[r2SCAN+SOC] hexagonal RhAs [P63/mmc, #194]: theoretical band gap Eg = 0.00 eV; vs experiment: RhAs (B31, Pnma): band gap 0 eV (a metal, no gap)
[AM05] trigonal Pt2LaSrSb2 [P-3m1, #164]: theoretical band gap Eg = 0.00 eV
[HSE06 hybrid DFT] zinc-blende MgSe, +3.6% shear, axes [001] and [110]: theoretical band gap Eg = 3.52 eV; vs experiment: unstrained MgSe (zinc blende, F-43m): band gap 4.05 eV (300 K)
[DD-r2SCANH] cubic HgInF3 [Pm-3m, #221] (remark: doubtful: the step to a band edge, which was taken from another method's bands, may not hold here): theoretical band gap Eg = 4.36 eV
[r2SCAN0] tetragonal ordered Cs1.5Rb0.5Te [P-4m2, #115]: theoretical band gap Eg = 3.29 eV
[SCAN0] rhombohedral InCdSbTe [R3m, #160]: theoretical band gap Eg = 1.57 eV
[HSE06 hybrid DFT] monoclinic CuBaBSe3 [C2/m, #12], external pressure of 2 GPa: theoretical band gap Eg = 1.63 eV
[HSE03+SOC] cubic PtZnAs [F-43m, #216], same cell size and shape as MgPtAs: theoretical band gap Eg = 0.00 eV
[evGW0@r2SCAN] orthorhombic AlIn3P2Sb2 [Pmm2, #25], same cell size and shape as In3AlAs2Sb2: theoretical band gap Eg = 0.49 eV
[optB86b-vdW] monoclinic V2MgO6 [C2/m, #12], +1.6% biaxial strain in (001), no Poisson relaxation (remark: doubtful: this method may have relaxed the cell to another structure than the given one): theoretical band gap Eg = 2.51 eV
[vdW-DF2] tetragonal NbTa2V3C6 [P4mm, #99]: theoretical band gap Eg = 0.00 eV
[HISS] orthorhombic MnPdSrSi2 [F222, #22]: theoretical band gap Eg = 0.00 eV
[AM05] Zr2CoSi2 [C2/m], -2% uniaxial strain along [100]: theoretical band gap Eg = 0.00 eV
[HSE06 hybrid DFT] TiNbCu2Si4 [P4mm]: theoretical band gap Eg = 0.00 eV
[HSEsol] tetragonal Pt3P2 [P-4m2, #115], same cell size and shape as Rh3P2: theoretical band gap Eg = 0.00 eV
[HSE06 hybrid DFT] Cu4ZrTe4 [I-42m]: theoretical band gap Eg = 2.01 eV
[sX-LDA] orthorhombic Ge5Si2C [Cmm2, #35], external pressure of 16 GPa: theoretical band gap Eg = 0.00 eV
[r2SCAN+rVV10] tetragonal Ag2CuCoCa4N2 [I4/mmm, #139]: theoretical band gap Eg = 0.00 eV
[HLE16] monoclinic Al2Na2OSe3 [C2, #5]: theoretical band gap Eg = 3.42 eV
[HSE06 hybrid DFT] trigonal CdLiNaO2 [P3m1, #156], (11-20) biaxial strain, ε = -3%: theoretical band gap Eg = 2.52 eV
[B3PW91] cubic perovskite CaCsCl3: theoretical band gap Eg = 7.05 eV
[vdW-DF3-opt1] orthorhombic Hf4CN3 [Cmmm, #65]: theoretical band gap Eg = 0.00 eV
[DFT-LDA] rhombohedral Sc2S3 [R-3, #148]: theoretical band gap Eg = 1.29 eV; vs experiment: Sc2S3 (Fddd): band gap 2.78 eV
[DFT (PBEsol)] Sr2SnBi2 [Cmc21]: theoretical band gap Eg = 0.00 eV